Task: estimate the HSE06 result for an O vacancy with added NH near the interface of monoclinic HfO2(001) on amorphous SiO2 (0.2 Å into the monoclinic HfO2 from interface 1) (remark: one site in one model; not checked against measurements).
Answer: binding energy (positive if bound) relative to a free NH radical (charge +1 before and after) 4.73 eV, binding energy (positive if bound) relative to a free NH radical (charge 0 before and after) 6.63 eV and binding energy (positive if bound) relative to a free NH radical (Fermi level at the CBM of monoclinic HfO2) 6.16 eV

Q: What does HISS give for an As vacancy with added NH near the interface of Al2O3 on As-terminated In0.5Ga0.5As(001) (1.1 Å into the In0.5Ga0.5As from interface 1, the upper As-terminated (001) face of In0.5Ga0.5As against Al2O3) (remark: one site in one model; not checked against measurements)?
A: The binding energy (positive if bound) relative to a free NH radical (charge +1 before and after) is 4.86 eV, the binding energy (positive if bound) relative to a free NH radical (Fermi level at the VBM of In0.5Ga0.5As) is 4.09 eV, the binding energy (positive if bound) relative to a free NH radical (Fermi level at mid-gap of In0.5Ga0.5As) is 4.86 eV and the binding energy (positive if bound) relative to a free NH radical (Fermi level at the CBM of In0.5Ga0.5As) is 4.86 eV.